Calculated properties

formula	symmetry	case	functional	calculated bandgap energy [eV]
titanium nickel silicide (TiNiSi<sub>4</sub>)	R-3m, no. 166	-1.5% uniaxial strain along [11-20]	r2SCAN	0.00
Pt<sub>3</sub>Cd<sub>2</sub> intermetallic	C2/m, no. 12	-	optB88-vdW	0.00